Calculations on Co5Ni3Mn2 in Amm2 with r²SCAN yield a density of states within about 0.2 eV of the Fermi level of 0.884 states/eV per atom, a spin polarisation near the Fermi level of -58.97 % and a largest spin moment on one atom of 3.143 μB. Calculations on MgCdCu$_4$P$_4$ in C2/m, monoclinic with PBEsol yield a density of states within about 0.2 eV of the Fermi level of 0.460 states/eV per atom.